Simulation summary

Gd2O2Se (gadolinium oxyselenide) in No. 164, -2.4% axial strain in the [0001] direction; DFT (PBE); reciprocal of the direction-averaged inverse hole effective mass 0.688 mₑ; highest spin magnetic moment among all atomic sites 6.770 Bohr magnetons; E_strained − E_unstrained 4.853 meV per atom; tension-positive uniaxial stress -3.404 GPa